tetragonal GdScGe in I4/mmm by DFT (r2SCAN) -> ρ × λ (worst axis) 71.7 ×10⁻¹⁶ Ω m², transport spin polarisation 69 %
tetragonal Y2ScGaO in P4/mmm by DFT (r2SCAN) -> ρ × λ (worst axis) 14.2 ×10⁻¹⁶ Ω m²
YSc3Rh4 in R-3m by DFT (r2SCAN) -> ρ × λ (worst axis) 15.8 ×10⁻¹⁶ Ω m²
orthorhombic ScTaPt2 in Amm2 by DFT (r2SCAN) -> ρ × λ (worst axis) 23.8 ×10⁻¹⁶ Ω m²
tetragonal dimagnesium germanide in P4/nmm by DFT (r2SCAN) -> ρ × λ (worst axis) 38.3 ×10⁻¹⁶ Ω m²
monoclinic Mg4Ni2In3 in C2/m by DFT (r2SCAN) -> ρ × λ (worst axis) 24.1 ×10⁻¹⁶ Ω m²
tetragonal CaSc4Pt5 in P4/mmm by DFT (r2SCAN) -> ρ × λ (worst axis) 19.8 ×10⁻¹⁶ Ω m²
orthorhombic Ca2Ge3 in Cmcm by DFT (r2SCAN) -> ρ × λ (worst axis) 39.9 ×10⁻¹⁶ Ω m²